Calculated properties

reaction RuO(PhEt)* → RuO* + PhEt* on Ru(0001), PhEt: ethylbenzene / r2SCAN+rVV10//rev-vdW-DF2 (remark: this method puts whole depositions too far uphill) / ΔE of reaction with adsorbates at infinite separation: -0.40 eV